Computed values

S2Sc3Se(100) (Immm) (3.7 Å thick layer) was studied in r2SCAN+SOC, where its density of states within about 0.2 eV of the Fermi level equals 0.591 states/eV per atom.